{"compound": "orthorhombic CaGe2Li", "space_group": "Pnma", "system": "r2SCAN structure, axes b < a < c", "method": "HSE06 + Boltzmann transport with a constant relaxation time", "remark": "the same calculation in r2SCAN missed its lab check on Hall coefficients for a constant mean free path; so anisotropic that a polycrystal's value can lie far from the mean", "ordinary Hall coefficient for B ∥ a and ωcτ ≪ 1 at 295 K (RH < 0 for electrons) [×10⁻¹⁰ m³/C]": 4.91, "295 K ordinary Hall coeff. (low field, B along b, − for electrons, + for holes) [×10⁻¹⁰ m³/C]": 16.4, "ordinary weak-field Hall coefficient at 295 K with the field along the c axis (negative for electron-like carriers) [×10⁻¹⁰ m³/C]": 5.59, "orientationally averaged weak-field ordinary Hall coefficient at 295 K [×10⁻¹⁰ m³/C]": 8.98}
{"compound": "gas-phase dissociative electron attachment e⁻ + Sn(iPr)(NMe2)3 → Sn(NMe2)3⁻ + iPr", "method": "B2GP-PLYP-D3(BJ)//ωB97X-D3(BJ)", "remark": "not checked against measurements", "thermochemical onset at 0 K [eV]": 0.11}